* BaPtGe$_2$ (No. 166): r2SCAN+rVV10 DOS within ~0.2 eV of E$_F$ 0.349 states/eV per atom, average electron speed at the Fermi level 6.414 10⁵ m/s
* 2H-NbS$_2$ (No. 194): r2SCAN DOS within ~0.2 eV of E$_F$ 0.887 states/eV per atom
* MgCd$_2$Hg$_2$Te$_5$ (No. 12), at p = 2 GPa: PBEsol DOS within ~0.2 eV of E$_F$ 0.421 states/eV per atom
* Cr$_4$Zn$_2$CAs (No. 164): LDA DOS within ~0.2 eV of E$_F$ 0.991 states/eV per atom, near-E$_F$ spin polarization 4.05 %, maximum site-projected spin moment 0.386 μ_B
* Cr$_3$Sn (No. 223), fixed Cr$_3$Al cell: HSE06 DOS within ~0.2 eV of E$_F$ 0.494 states/eV per atom, maximum site-projected spin moment 0.000 μ_B
* Sr$_2$RhCdN (No. 123), uniaxial strain ∥ [001]: +2%: HSE06 DOS within ~0.2 eV of E$_F$ 0.263 states/eV per atom
* Co3Ni (P-6m2): PBEsol DOS within ~0.2 eV of E$_F$ 0.979 states/eV per atom, average electron speed at the Fermi level 2.990 10⁵ m/s, near-E$_F$ spin polarization -68.47 %, maximum site-projected spin moment 1.601 μ_B, element-resolved orbital moment for the most magnetic element 0.067 μ_B
* Mg$_3$La$_3$RuPd$_2$ (No. 189): WC DOS within ~0.2 eV of E$_F$ 0.704 states/eV per atom
* NpP (No. 221): rVV10 DOS within ~0.2 eV of E$_F$ 1.935 states/eV per atom, average electron speed at the Fermi level 1.657 10⁵ m/s, near-E$_F$ spin polarization 91.31 %, Voigt–Reuss–Hill shear modulus 11.99 GPa, polycrystalline Young's modulus (Hill) 34.56 GPa, maximum site-projected spin moment 3.543 μ_B; vs experiment: NpP (NaCl type, Fm-3m): ordered moment = 2.3 μB (for Np, larger of two moments in 3+3- structure)
* TaIr3Mg2 (P4/mmm), at 5 GPa: r2SCAN DOS within ~0.2 eV of E$_F$ 0.325 states/eV per atom, elastic modulus C$_{11}$ 218.8 GPa, elastic modulus C$_{12}$ 235.0 GPa, elastic modulus C$_{13}$ 143.8 GPa, elastic modulus C$_{33}$ 319.3 GPa, elastic modulus C$_{44}$ 105.1 GPa
* V$_3$Fe$_4$ (No. 139), biaxial ε$_∥$ = -2%, (001) plane: r2SCAN (remark: doubtful) DOS within ~0.2 eV of E$_F$ 0.451 states/eV per atom, near-E$_F$ spin polarization -1.14 %, maximum site-projected spin moment 2.340 μ_B
* RhCo$_6$Pt (No. 187): LDA DOS within ~0.2 eV of E$_F$ 0.965 states/eV per atom, near-E$_F$ spin polarization -21.22 %, maximum site-projected spin moment 1.714 μ_B
* Co7Sn (Fm-3m): LDA DOS within ~0.2 eV of E$_F$ 1.383 states/eV per atom, near-E$_F$ spin polarization -48.33 %, maximum site-projected spin moment 1.522 μ_B, spin-orbit-induced magnetic anisotropy energy (positive for an easy axis) 0.000 meV atom⁻¹, MAE per unit volume (positive for easy-axis anisotropy) 0.000 MJ/m³, element-resolved orbital moment for the most magnetic element 0.074 μ_B
* ZrAu$_3$ (No. 59), biaxial ε$_∥$ = -3%, (010) plane: OFR2 DOS within ~0.2 eV of E$_F$ 0.488 states/eV per atom
* YPt$_3$B$_2$ (No. 191), fixed YRu$_3$B$_2$ cell: HSE12s DOS within ~0.2 eV of E$_F$ 0.547 states/eV per atom
* La$_2$Ir$_4$GePb$_3$ (No. 115): TM DOS within ~0.2 eV of E$_F$ 0.588 states/eV per atom
* Mg$_2$PtGaO$_6$ (No. 146): optB86b-vdW DOS within ~0.2 eV of E$_F$ 0.514 states/eV per atom
* CaCu$_2$Al (No. 166), fixed BaCu$_2$Al cell: WC DOS within ~0.2 eV of E$_F$ 0.476 states/eV per atom, average electron speed at the Fermi level 7.166 10⁵ m/s
* Y$_4$Ru$_4$Ga (No. 12): PBEsol DOS within ~0.2 eV of E$_F$ 0.876 states/eV per atom, Voigt–Reuss–Hill shear modulus 35.60 GPa, polycrystalline Young's modulus (Hill) 95.28 GPa, Hill-averaged Poisson ratio 0.338, polycrystalline longitudinal elastic wave velocity v$_l$ 4.429 km s⁻¹, isotropic aggregate V$_S$ 2.190 km s⁻¹
* Ag$_8$Sn (No. 139): r2SCAN+SOC (remark: doubtful) DOS within ~0.2 eV of E$_F$ 0.226 states/eV per atom
* Sc$_4$FeIr (No. 123): BEEF-vdW DOS within ~0.2 eV of E$_F$ 0.742 states/eV per atom
* LaY$_2$RhPd$_2$Al$_3$ (No. 38), uniaxial strain ∥ [001]: -1.5%: OFR2 DOS within ~0.2 eV of E$_F$ 0.674 states/eV per atom
* Ni$_4$CuAl$_3$ (No. 47): vdW-DF-cx DOS within ~0.2 eV of E$_F$ 0.588 states/eV per atom
* ZrVCu$_2$Ge$_4$ (No. 99): HSE12s DOS within ~0.2 eV of E$_F$ 0.147 states/eV per atom